First-principles data

Crystal	Symmetry	Case	Functional	Remark	Result
Cu	Fm-3m	Pt migration by the vacancy mechanism, path: the lowest for long-range travel, on Cu's site, paired with a vacancy of Cu	DFT-r2SCAN	the same calculation in PBEsol missed its lab check	lowest principal value of the migration dipole tensor, P_saddle − ⟨P_ground⟩ with the ground state averaged over its orientations (positive when it dilates the lattice) -3.1 eV; intermediate principal value of the saddle-point elastic dipole tensor relative to the orientation-averaged ground state (positive = expansive) -0.1 eV; largest principal value of the saddle-point elastic dipole tensor relative to the orientationally averaged ground-state dipole tensor (positive for lattice expansion) 5.8 eV
Na-Ga co-doped wurtzite ZnO with 16.7% Na and 16.7% Ga on the cation sites	-	stress-free, one quasi-random Zn32Na8Ga8O48 cell, single domain	r2SCAN+rVV10	this method missed its lab check	d33 15.3 pm/V; d31 -7.2 pm/V; d15 -13.7 pm/V; effective piezoelectric coefficient d33,f of a clamped film along c 7.34 pm/V
a-InGaZnO (In:Ga:Zn = 2:2:1)	-	O atom (bonded to 2 In and 2 Ga at 1.83 to 2.64 Å), defect-free, quenched sample 6	LAK on r2SCAN geometries	such values missed their lab check; a learned potential made the glass; the sign means little, as η is near 1	¹⁷O NMR quadrupolar coupling parameter C_Q -2.89 MHz
a layer of atomic H on the Ru/Si-terminated CsCl-type RuSi(110) surface	-	9.6 H atoms/nm²	BEEF-vdW on rescaled rev-vdW-DF2 geometries	the same calculation in rev-vdW-DF2 missed its lab check on pure metals	mean adsorption energy per H atom (H taken from gaseous ½ H2, negative if exothermic) 0.00 eV
low-density amorphous InGaZnO4 (4.75 g/cm³)	-	O atom (bonded to 2 Ga and 1 Zn; 3.78 Å from the defect) at an O vacancy holding two H (charge +2; as one H on metal and a hydroxyl; the missing O was bonded to 1 In and 3 Zn; nearest metals Zn at 1.9 Å, In at 1.9 Å, Zn at 2.0 Å, Zn at 3.1 Å and Zn at 3.2 Å)	DFT-r2SCAN	such values missed their lab check; a learned potential made the glass	¹⁷O NMR quadrupolar coupling parameter C_Q 5.62 MHz; quadrupolar asymmetry parameter η_Q 0.40
bare RuAl(110) surface	-	B atom (in B2H4; bonded to 2 H and B, and to 2 Ru of the surface) of reacted B2H6 (split into B2H4 (on Ru) and 2 × H (on Ru)), coverage 1.00 per nm²	r2SCAN on r2SCAN+rVV10 geometries	other products may be lower	ground-state QTAIM charge of B 0.35 e; net Bader charge of the core-ionized boron atom, core-hole charge included -0.88 e; change in adsorbate Bader electron population from the ground state to the core-hole state (overestimates electron transfer) 1.30
wurtzite GaN	P63mc	Cu on Ga's site, net spin 2 μB at charge 0 and 1 μB at charge -1	DD-r2SCAN	-	(0/-) thermodynamic transition level above the valence band edge 1.26 eV; (0/-) thermodynamic transition level below the conduction band edge 2.43 eV
surface step CH3C(CH)O* + O* → CH3C(C)O* + OH* on the (110) face of molybdenum	-	-	RPBE//rev-vdW-DF2	not checked against measurements	ΔE_rxn (species adsorbed separately) 0.78 eV